First-principles data

Task: estimate the r²SCAN+rVV10 result for an O vacancy near the GeO2/Ge(001) interface (model 2) (1.5 Å into the Ge from interface 1, total charge 0, reaction: Ge-Ge + H2 → Ge-H + H-Ge) (remark: one path at one site in one model; the products have a lower arrangement; not checked against measurements).
Answer: reverse barrier 1.27 eV and reaction energy (final less initial state) 1.18 eV

Task: estimate the HSE06-D3(BJ)//r²SCAN+rVV10 with a ωB97M-V cluster correction result for the etch step (*Si)Si(OH)3 + H2O(g) + NH3(g) → *SiH + NH3(g) + Si(OH)4(g) (H2O breaking the last Si-Si back bond, with NH3 as the proton's relay; once the site has reacted with 2 H2O) on Si(110), with one H on each top Si atom (1.25 nm² cell) (remark: r2SCAN+rVV10 missed its lab check on barriers; a higher saddle may lie on the way; may include the relief of strain in an etched pit; the saddle covers only a later part of the step; the saddle covers only part of the step).
Answer: reverse barrier (from the adsorbed products) 2.29 eV

Q: What does r2SCAN give for silicon dangling bond with two Si neighbors and one O neighbor, near the interface between Si(001) and HfSiO4 (0.7 Å into the Si from interface 1, the upper (001) face of Si against HfSiO4, total charge 0, reaction: Si-H + H′2 → Si-H′ + HH′) (remark: one path at one site in one model; the products have a lower arrangement; the same calculation in HSE06 missed its lab check)?
A: The reverse barrier is 1.96 eV and the reaction energy (final less initial state) is 0.16 eV.

Q: What does ωB97M-V//r²SCAN+rVV10 give for the etch step COF2(g) → COF (on 1 O and 1 Ti) + F (on 1 Ti) (COF2 breaking its C-F bond) on bare anatase TiO2(001) (1.28 nm² cell) (remark: not checked against measurements; a barrierless path may exist; a higher saddle may lie on the way; the path starts from an adduct; the saddle covers only a later part of the step; the saddle covers only part of the step; the surface is metastable, as it has a lower form)?
A: The reverse barrier is 1.06 eV.

Task: estimate the RPBE result for an O vacancy near the interface of SiO2 on Si-strained Si0.5Ge0.5(001) (5.7 Å into the amorphous SiO2 from interface 1, total charge 0, reaction: Si-Si + HF → Si-F + H-Si) (remark: one path at one site in one model; not checked against measurements).
Answer: reverse barrier 3.04 eV

Q: What does HSE06 give for a regular O atom near the interface of SiO2 on 4H-SiC(1-100) (2.0 Å into the amorphous SiO2 from interface 1, total charge +1, reaction: among the atoms of H in a bond of the channel, a step that breaks C-H and forms O-H) (remark: one path at one site in one model; a more direct path may be much lower; the products have a lower arrangement; not checked against measurements)?
A: The reverse barrier is 1.49 eV.

Q: What does HSE06-D3(BJ)//r²SCAN+rVV10 give for the reaction Ge2H5* + H* → GeH2* + GeH4(g) (elimination from an adsorbed fragment; the group's GeH3 leaves with the other site's H, and its Ge atom bonds to that site) at the two atoms of one dimer (Ge-Ge2H5 and Ge-H) on 2×1-reconstructed Si(001) with all other surface sites terminated by H (lateral cell size 2.36 nm²) (remark: not checked against measurements; other bonds change too)?
A: The reverse barrier (largest rise from a minimum to a saddle) is 1.05 eV.

Task: estimate the HSE06 result for silicon dangling bond with two Si neighbors and one O neighbor, near the interface between Si(001) and HfO2 (0.4 Å into the Si from interface 1, the upper (001) face of Si against HfO2, total charge 0, reaction: Si-H → bare Si + H in a nearby bond) (remark: one path at one site in one model; the products have a lower arrangement; this method missed its lab check).
Answer: reverse barrier 0.15 eV and reaction energy (final less initial state) 2.67 eV